a-InGaZnO (In:Ga:Zn = 1:2:1), O atom (neighbours Ga at 1.88 Å (which has 4 O), In at 2.07 Å (4 O), Zn at 2.09 Å (4 O), Ga at 2.11 Å (5 O); 2.47 Å from the defect) at an O vacancy (charge +2; the missing O was bonded to 2 In, 1 Ga and 1 Zn; nearest metals Ga at 2.1 Å, In at 2.3 Å, Zn at 2.6 Å, In at 3.1 Å and Zn at 3.3 Å), 1 eV broadening, energy scale calibrated to ZnO's measured peak by r2SCAN with a full core hole (remark: such values missed their lab check; a learned potential made the glass) => photon energy at which the O K-edge absorption cross section first reaches 0.25 Mb 532.09 eV, O K-edge XAS centroid (528–548 eV) 538.63 eV, 1st peak energy in O K-XANES (of 3 peaks) 535.4 eV, position of the 2nd of 3 oxygen K-edge absorption peaks 540.9 eV, O K-edge absorption peak energy (3rd of 3 peaks) 545.6 eV
clean Cu(111), surface Cu atom (bonded to 9 Cu, and to Al of the adsorbate; level with the adsorbate-free surface's top heavy atom; one of 3 alike) beside the adsorbed product of the step AlMe2* → AlMe* + Me* (earlier: AlMe3 monomer dissociates at its bond to Me), coverage 1.14 per nm² by r2SCAN ΔSCF on r2SCAN+rVV10 geometries (remark: its lab check passed, but had no case like this; the product may have lower forms) => Cu 2p3/2 BE (vs. E$_{F}$, one-point calibration to experiment) 932.93 eV, Cu 2p3/2 binding energy shift relative to the substrate peak 0.13 eV, initial-state component of the Cu 2p3/2 binding energy shift with respect to the substrate line 0.18 eV, final-state component of the Cu 2p3/2 CLS (referenced to the substrate line) -0.05 eV
hexagonal vanadium aluminum carbide (V$_{2}$AlC) (P6$_{3}$/mmc, #194), substitutional gallium on the vanadium site by optB86b-vdW on r2SCAN geometries (remark: not checked against measurements) => heat of solution of gallium (references: bulk Ga and bulk V) 2.89 eV
a single Au adatom on Pt(100) by transition-state theory on PBEsol with r2SCAN+rVV10's prefactor (remark: the same calculation in r2SCAN+rVV10 missed its lab check on barriers; the prefactor is assumed, and may be tenfold off) => site-exchange rate per path with a top-layer atom, 25 °C 0.72 s⁻¹, site-exchange rate per path with a top-layer atom, 100 °C 230 s⁻¹, site-exchange rate per path with a top-layer atom, 250 °C 160000 s⁻¹, site-exchange rate per path with a top-layer atom, 400 °C 6.1e+06 s⁻¹
adsorbed-state conversion of Hf(NH$_{3}$)I$_{2}$ into Hf(NH$_{2}$)(HI)I on (100)-oriented HfN with hafnium/nitrogen surface termination by harmonic transition-state theory on rev-vdW-DF2 (remark: this method missed its lab check on barriers; only an estimate, as no saddle converged) => log10(k$_{f}$/s⁻¹) at 200 °C -1.5, log10(k$_{f}$/s⁻¹) at 300 °C 1.0, log10(k$_{f}$/s⁻¹) at 400 °C 2.8, log10 k$_{b}$(300 °C) in s⁻¹, backward reaction 11.3
C (Fd-3m), interstitial C at the 90° Shockley partial, Burgers vector 1/6⟨112⟩, line along ⟨110⟩, glide plane (111), core structure: glide set, with the double-period reconstruction, one defect per 10.1 Å of line by r2SCAN => relaxation volume Ω$_{rel}$ in the bulk for charge state 0 10.9 Å3
m-hafnium oxide, complex of substitutional strontium on the hafnium site and a hydrogen interstitial, charge 0, spin 1/2, about C1 symmetry, nucleus: Hf with 7 O at 2.04 to 2.23 Å, 3.06 Å from the atom with the most spin by DD-PBE0 on HSE06 geometries (remark: this charge is never the stable one) => atomic spin population (Voronoi partitioning) -0.004 electrons
Ag3Sn (Pmmn), D0a structure, axes b < c < a, in tension along [100], other stresses relaxed by r2SCAN => E$_{strain}$ at tensile strain ε = 1% 0.4 meV per atom, E$_{strain}$ at tensile strain ε = 2.5% 2.3 meV per atom, E$_{strain}$ at tensile strain ε = 5% 7.9 meV per atom, E$_{strain}$ at tensile strain ε = 7.5% 14.6 meV per atom, E$_{strain}$ at tensile strain ε = 8.8% 18.2 meV per atom, E$_{strain}$ at tensile strain ε = 9.3% 19.8 meV per atom
hexagonal hafnium diboride (HfB$_{2}$) (P6/mmm, #191), platinum diffusion via vacancies, on Hf's site, paired with a vacancy of Hf by r2SCAN (remark: this method missed its lab check; may not be converged with the cell's size; an upper bound) => extrinsic diffusion activation energy (fixed vacancy concentration) 4.38 eV
a-InGaZnO (In:Ga:Zn = 3:1:2), O atom (neighbours Zn at 2.04 Å (which has 5 O), In at 2.10 Å (5 O), In at 2.18 Å (5 O), In at 2.28 Å (5 O); 2.36 Å from the defect) at an O vacancy (charge +2; the missing O was bonded to 4 In; nearest metals In at 2.3 Å, In at 2.4 Å, In at 2.5 Å, In at 2.6 Å and Ga at 3.5 Å), 1 eV broadening, energy scale calibrated to ZnO's measured peak by r2SCAN with half a core hole (remark: not checked against measurements; a learned potential made the glass) => O K-edge XAS peak cross-section (1st of 5 peaks) 1.09 Mb, O K-edge XANES peak height (absolute cross section, 2nd of 5 peaks) 0.83 Mb, O K-edge XANES intensity at the top of peak 3 of 5 (as a cross section) 0.85 Mb, O K-edge NEXAFS peak height (absolute cross section, 4th of 5 peaks) 0.60 Mb, O K-edge NEXAFS peak height (absolute cross section, 5th of 5 peaks) 0.55 Mb
surface reaction Ru(acac)2(CO)$_{2}$* -> Ru(acac)(CO)$_{2}$* + acac* on the (10$\bar{1}$5) surface of Ru precovered with 4.1 CH$_{3}$ per nm², 1.69 nm² cell, acac: acetylacetonate by harmonic transition-state theory on rev-vdW-DF2 (remark: this method missed its lab check on clean surfaces' barriers; DFT didn't follow the whole path; may be too fast, as any rise to the separated fragments isn't counted) => log10(k$_{f}$/s⁻¹) at 200 °C 5.3, log10(k$_{f}$/s⁻¹) at 300 °C 6.5, log10(k$_{f}$/s⁻¹) at 400 °C 7.3
O vacancy near the interface of orthorhombic HfO$_{2}$(100) on amorphous Al$_{2}$O$_{3}$, 5.1 Å into the amorphous Al2O3 from interface 2, at a site bonded to 3 Al by TASK (remark: one site in one model; a metastable level in HSE06; the same calculation in HSE06 missed its lab check) => CTL (+1/0) relative to the o-HfO$_{2}$ VBM 2.81 eV
rock salt ZnO with Na on 8.33% of the cation sites and In on 8.33% of the cation sites, stress-free, one quasi-random Zn40Na4In4O48 cell by HSE06 on r2SCAN+rVV10 geometries (remark: this method missed its lab check) => calculated band gap (counting any defect levels) 2.63 eV
Mo(C$_{6}$H$_{6}$)* → Mo* + C$_{6}$H$_{6}$* on the Mo(321) surface by RPBE//rev-vdW-DF2 (remark: an adsorbate's ring lies on the surface, and has nearly left its metal) => activation energy from the adsorbed reactant 0.33 eV
hexagonal Ti$_{2}$AlN (P6$_{3}$/mmc, #194), boron trapped by the nitrogen vacancy, B next to 6 Ti, including the vacancy's formation, B taken from α-rhombohedral B, removed N referred to the pure element by r2SCAN (remark: not checked against measurements) => dissolution energy neglecting zero-point vibrations 2.97 eV
perovskite SrHfO3 with 1 Zn for Hf and 2 Ta for Hf in 8 formula units, lowest arrangement found, stress-free, space group P-1, pseudocubic axes a ≤ b ≤ c by LDA (remark: the same calculation in r2SCAN+rVV10 missed its lab check) => polar soft-mode frequency ω$_{SM}$ along a 183 cm-1, soft-mode wavenumber along b 186 cm-1, ω$_{soft}$ (E ∥ c) 192 cm-1, soft-mode fraction of the ionic dielectric constant along a 0.13, soft-mode fraction of the ionic dielectric constant along b 0.20, soft-mode share of the c-axis lattice permittivity 0.09
am-SiO$_{2}$ with a surface F concentration of 4.1 at./nm², C atom (bonded to 3 H and N; one of 2 alike) of intact adsorbed 1,3-dimethylimidazol-2-ylidene, coverage 0.69 per nm² by r2SCAN ΔSCF on r2SCAN+rVV10 geometries (remark: not checked against measurements; one small patch, and a learned potential made the glass; the surface is metastable, as it has a lower form) => core-level C 1s binding-energy shift (relative to C bonded to 3 H and N in gaseous IMe) 0.56 eV, initial-state part of the C 1s shift (relative to C bonded to 3 H and N in gaseous IMe) 1.43 eV, final-state (screening) part of the C 1s shift (relative to C bonded to 3 H and N in gaseous IMe) -0.87 eV
c-boron nitride, nitrogen-on-boron antisite, charge +1, spin 1/2, about C3v symmetry, nucleus: B with 4 N at 1.55 to 1.57 Å, 2.8 Å from the atom with the most spin, mean of 3 alike by HSE06 => C$_{Q}$(¹¹B) -0.09 MHz, atomic spin population (Voronoi partitioning) 0.000 electrons
AlN in non-crystalline form, reaction Al-N + CH3OH → Al-OCH3 + H-N of one molecule with one Al-N bond, at one 1.86 Å bond picked for a low transition state, with the attacked Al bonded to 4 N, and the leaving N to 4 Al at angles of 86°, 107° and 162° to the bond, before the molecule comes by r2SCAN+rVV10 (remark: a learned potential made the glass) => QTAIM charge of the attacked Al center 2.39 e, net Bader charge on the departing N -2.41 e
carbon substituting for oxygen together with added hydrogen near the amorphous SiO$_{2}$/amorphous InGaZnO$_{4}$ interface, 1.7 Å into the amorphous InGaZnO4 from interface 1 by TASK (remark: one site in one model; one charge is only metastable; the passivant doesn't stay bonded at the defect; includes a wider rearrangement of the stack; an unsure charge correction; the same calculation in HSE06 missed its lab check) => (+5/+4) charge transition level above the a-InGaZnO$_{4}$ VBM 3.29 eV
one additional N atom incorporated in an amorphous TaC matrix, mean over cells by r2SCAN (remark: not checked against measurements; a cell of the glass isn't fully settled; the settled glass's own saddles weren't calculated, which makes the barrier unsure; the chain of hops may not join up in DFT; an unconverged hop may be higher; a learned potential made the glass) => zero-point correction to the activation energy of permeation from N$_{2}$ gas 0.02 eV
amorphous Si3N4 with 4.3 NH2 and 4.3 NH per nm², surface N atom (bonded to H and Si, and to C of the adsorbate; donating an H bond to N; 0.6 Å below the adsorbate-free surface's top heavy atom) beside reacted 2,2,6,6-tetramethyl-3,5-heptanedione (enol) (inserted into a surface Si-N bond), coverage 0.43 per nm² by r2SCAN ΔSCF on r2SCAN+rVV10 geometries (remark: its lab check passed, but had no case like this; one small patch, and a learned potential made the glass; the surface is metastable, as it has a lower form; other products may be lower) => E$_{B}$(N 1s) (adsorbate-free surface E$_{vac}$ = 0, calibrated to one experimental line) 401.59 eV, N 1s binding energy shift relative to the substrate peak 0.57 eV, initial-state component of the N 1s binding energy shift with respect to the substrate line 0.27 eV, final-state component of the N 1s CLS (referenced to the substrate line) 0.30 eV
amorphous gallium zinc oxide with an atomic Ga:Zn ratio of 1:1, Zn atom (bonded to 4 O; 3.02 Å from the defect) at an O vacancy holding one H (charge -1; as H on metal; the missing O was bonded to 2 Ga and 1 Zn; nearest metals Ga at 1.4 Å, Ga at 2.0 Å, Zn at 2.0 Å, Ga at 3.3 Å and Ga at 3.5 Å) by LAK on r2SCAN geometries (remark: such values missed their lab check; a learned potential made the glass; metals trap two of the electrons; includes a lasting rearrangement of the glass) => electric quadrupole interaction constant C_Q(⁶⁷Zn) -11.0 MHz
Ga_Si near the interface of the Si$_{3}$N$_{4}$-capped polar faces of Al$_{0.25}$Ga$_{0.75}$N, 2.8 Å into the amorphous Si3N4 from interface 2, the N face, (000-1), of Al0.25Ga0.75N against Si3N4, at a site bonded to 4 N by HSE06 (remark: one site in one model; a metastable level; not converged with the cell's size; this method missed its lab check) => defect transition level above the valence band of Al$_{0.25}$Ga$_{0.75}$N for charge 0 → -1, without lattice relaxation after the transition 2.78 eV, lattice relaxation energy following the vertical 0 → -1 transition 1.29 eV, defect transition level above the valence band of Al$_{0.25}$Ga$_{0.75}$N for charge -1 → 0, without lattice relaxation after the transition 0.81 eV, lattice relaxation energy following the vertical -1 → 0 transition 0.68 eV, mass-weighted displacement ΔQ between charge states 0 and -1 2.5 amu^½ Å